DFT results

Task: estimate the rev-vdW-DF2 result for an ordered monolayer of the carboxylic acid C12H24O2 (R-COOH → RCOO* + ½ H2, R = undecyl) on bare Ta(110) (3.72 molecules per nm², 2 per cell) (remark: this kind of calculation missed its lab check; a carboxylate has bent over, and binds through its carbon too).
Answer: monolayer thickness d between the uppermost atoms of the uncoated substrate and of the molecules, neglecting H 11.4 Å

Task: estimate the rev-vdW-DF2 result for an ordered monolayer of the alcohol C18H38O (R-OH → RO* + ½ H2, R = octadecyl) on pristine Cu(100) (Γ = 3.94 molecules nm⁻², 1/cell) (remark: this kind of calculation missed its lab check).
Answer: monolayer thickness d between the uppermost atoms of the uncoated substrate and of the molecules, neglecting H 17.1 Å

Task: estimate the rev-vdW-DF2 result for an ordered monolayer of the phosphonic acid C11H23O3P (R-PO(OH)2 → RPO3H* + H*, R = undec-10-enyl, H* on a surface anion) on clean TiO2 anatase (101) (Γ = 5.17 molecules nm⁻², 2/cell) (remark: this kind of calculation missed its lab check; protons moved, so the layer isn't quite the equation's product).
Answer: monolayer thickness d between the uppermost atoms of the uncoated substrate and of the molecules, neglecting H 15.5 Å

Task: estimate the rev-vdW-DF2 result for an ordered monolayer of the aminosilane C16H21NSi (O-H* + R-SiMe2(NMe2) → O-SiMe2R* + HNMe2, R = biphenyl-4-yl) on 4H-SiC(0001), with one OH on each top Si atom (2.04 molecules per nm², 1 per cell) (remark: this kind of calculation missed its lab check; on the hexagonally stacked one of this polytype's two terraces; the reference surface relaxed to a lower form).
Answer: monolayer thickness d between the uppermost atoms of the uncoated substrate and of the molecules, neglecting H 6.9 Å

Task: estimate the rev-vdW-DF2 result for an ordered monolayer of the aminosilane C10H16F9NSi (O-H* + R-SiMe2(NMe2) → O-SiMe2R* + HNMe2, R = 1H,1H,2H,2H-perfluorohexyl) on OH-terminated α-Al2O3(0001) with a bridging OH density of 15.3 nm⁻² (Γ = 2.04 molecules nm⁻², 2/cell) (remark: this kind of calculation missed its lab check).
Answer: monolayer thickness d between the uppermost atoms of the uncoated substrate and of the molecules, neglecting H 8.3 Å

Task: estimate the rev-vdW-DF2 result for an ordered monolayer of the alcohol C18H38O (R-OH → RO* + H*, R = octadecyl, H* on a surface anion) on clean AlN(10-10) surface (Γ = 2.59 molecules nm⁻², 2/cell) (remark: this kind of calculation missed its lab check).
Answer: monolayer thickness d between the uppermost atoms of the uncoated substrate and of the molecules, neglecting H 12.1 Å

Q: What does rev-vdW-DF2 give for an ordered monolayer of the phosphonic acid C4H11O3P (R-PO(OH)2 → RPO3H* + ½ H2, R = butyl) on bare ZrN(100) (4.77 molecules per nm², 1 per cell) (remark: this kind of calculation missed its lab check)?
A: The monolayer thickness d between the uppermost atoms of the uncoated substrate and of the molecules, neglecting H is 7.9 Å.

Q: What does rev-vdW-DF2 give for an ordered monolayer of the thiol C11H24S (R-SH → RS* + H*, R = undecyl, H* on a surface anion) on bare rutile SnO2(110) (Γ = 2.33 molecules nm⁻², 1/cell) (remark: this kind of calculation missed its lab check; sensitive to the slab's thickness)?
A: The monolayer thickness d between the uppermost atoms of the uncoated substrate and of the molecules, neglecting H is 6.7 Å.

Q: What does rev-vdW-DF2 give for an ordered monolayer of the amine C4H11N (R-NH2 → RNH2*, R = butyl) on pristine Au(111) (Γ = 4.58 molecules nm⁻², 1/cell) (remark: this kind of calculation missed its lab check; without the herringbone reconstruction)?
A: The monolayer thickness d between the uppermost atoms of the uncoated substrate and of the molecules, neglecting H is 6.7 Å.

Q: What does rev-vdW-DF2 give for an ordered monolayer of the alkyne C8H6 (R-C≡CH → RCC* + ½ H2, R = phenyl) on pristine Co(0001) (Γ = 4.76 molecules nm⁻², 2/cell) (remark: this kind of calculation missed its lab check)?
A: The monolayer thickness d between the uppermost atoms of the uncoated substrate and of the molecules, neglecting H is 5.8 Å.

Task: estimate the rev-vdW-DF2 result for an ordered monolayer of the carboxylic acid C13H26O2 (R-COOH → RCOO* + ½ H2, R = dodecyl) on bare Ni(111) (5.5 molecules per nm², 2 per cell) (remark: this kind of calculation missed its lab check).
Answer: monolayer thickness d between the uppermost atoms of the uncoated substrate and of the molecules, neglecting H 16.9 Å

Task: estimate the rev-vdW-DF2 result for an ordered monolayer of the phosphonic acid C10H6F17O3P (R-PO(OH)2 → RPO3* + H2, R = 1H,1H,2H,2H-perfluorodecyl) on clean NiAl(110) surface (Γ = 2.47 molecules nm⁻², 2/cell) (remark: this kind of calculation missed its lab check).
Answer: monolayer thickness d between the uppermost atoms of the uncoated substrate and of the molecules, neglecting H 12.1 Å

Task: estimate the rev-vdW-DF2 result for an ordered monolayer of the alkyne C10H18 (R-C≡CH → RCC* + ½ H2, R = octyl) on pristine Pt(111) (Γ = 5 molecules nm⁻², 1/cell) (remark: this kind of calculation missed its lab check).
Answer: monolayer thickness d between the uppermost atoms of the uncoated substrate and of the molecules, neglecting H 10.3 Å

Q: What does rev-vdW-DF2 give for an ordered monolayer of the carboxylic acid C19H38O2 (R-COOH → RCOO* + H*, R = octadecyl, H* on a surface anion) on clean GaN(10-10) surface (Γ = 3.04 molecules nm⁻², 1/cell) (remark: this kind of calculation missed its lab check)?
A: The monolayer thickness d between the uppermost atoms of the uncoated substrate and of the molecules, neglecting H is 14.7 Å.

Task: estimate the rev-vdW-DF2 result for an ordered monolayer of the sulfonic acid C6H6O3S (R-SO3H → RSO3* + ½ H2, R = phenyl) on pristine Ag(111) (Γ = 4.63 molecules nm⁻², 2/cell) (remark: this kind of calculation missed its lab check).
Answer: monolayer thickness d between the uppermost atoms of the uncoated substrate and of the molecules, neglecting H 7.2 Å

Task: estimate the rev-vdW-DF2 result for an ordered monolayer of the phosphonic acid C18H39O3P (R-PO(OH)2 → RPO3H* + H*, R = octadecyl, H* on a surface anion) on bare rutile GeO2(110) (3.74 molecules per nm², 2 per cell) (remark: this kind of calculation missed its lab check; sensitive to the slab's thickness; protons moved, so the layer isn't quite the equation's product).
Answer: monolayer thickness d between the uppermost atoms of the uncoated substrate and of the molecules, neglecting H 16.8 Å

Task: estimate the rev-vdW-DF2 result for an ordered monolayer of the alkyne C8H6 (R-C≡CH → RCC* + ½ H2, R = phenyl) on bare Rh(111) (3.22 molecules per nm², 1 per cell) (remark: this kind of calculation missed its lab check).
Answer: monolayer thickness d between the uppermost atoms of the uncoated substrate and of the molecules, neglecting H 5.7 Å